Simulation summary

monoclinic InSe in C2/m / PBE+D3(BJ) / minimum In–neighbor distance d_min: 2.683 Å